- triclinic In4Hf2GeO12 (P1): SCAN (remark: doubtful: it includes the strain energy of another functional's geometry) E_f -2.44 eV/atom